DFT results

clean Si(001)-2×1, reaction Ge2H6(g) → Ge2H5* + H* (dissociative adsorption) at the two atoms of one dimer (bare Ge and bare Ge), 2.36 nm² cell by transition-state theory on rev-vdW-DF2//r²SCAN+rVV10 (remark: r2SCAN+rVV10 missed its lab check on barriers; a barrierless path may exist) => log10(k/s⁻¹) from the adsorbed state at 800 °C 8.8, log10(k/s⁻¹) from the adsorbed state at 1000 °C 9.2